With DFT (r2SCAN), we obtain for Nb6InSi in F4132 an enthalpy of formation of -0.25 eV/atom.
Calculations on LiFe₃AlSi₃N₈ in P4̄ with DFT (r2SCAN) yield an enthalpy of formation of -0.82 eV/atom.
Calculations on BeSiAs2 in Pmc21 with DFT (r2SCAN) yield an enthalpy of formation of -0.28 eV/atom.
With r2SCAN+U, we obtain for 2H-CuGaO2 in P63/mmc an enthalpy of formation of -1.60 eV/atom.
Calculations on LaAlTeO₆ in P6̄c2 with DFT (r2SCAN) yield an enthalpy of formation of -2.59 eV/atom.
With r2SCAN+rVV10, we obtain for InSn₄Sb₇ in P2₁/m an enthalpy of formation of -0.01 eV/atom.
Calculations on RbLiHgTe2 in Pnma with HSE06+D3 yield an enthalpy of formation of -0.86 eV/atom.
With DFT (r2SCAN), we obtain for RuSi3 in P63/mmc an enthalpy of formation of 0.07 eV/atom.
With DFT (r2SCAN), we obtain for Tb2Ni6ZnAl8Si in Cmmm an enthalpy of formation of -0.62 eV/atom.
Calculations on Co₂SiP₄ in Fd3̄m with DFT (r2SCAN) yield an enthalpy of formation of -0.21 eV/atom.
Calculations on LiMgAsS₄ in I4̄ with DFT (r2SCAN) yield an enthalpy of formation of -0.83 eV/atom.
With DFT (r2SCAN), we obtain for LaFe₄P₁₂ in Im3̄ an enthalpy of formation of -0.56 eV/atom.
Calculations on SrZn₂P₂ in P3̄m1 with DFT (r2SCAN) yield an enthalpy of formation of -0.84 eV/atom.
Calculations on TiW in Fd3̄m with DFT (PBEsol) yield an enthalpy of formation of -0.03 eV/atom.
With DFT (r2SCAN), we obtain for Sc5Zr3N8 in R-3m an enthalpy of formation of -2.13 eV/atom.
Calculations on Li6Zn2In4Ga8Se12S5 in P-3m1 with r2SCAN+rVV10 yield an enthalpy of formation of -0.86 eV/atom.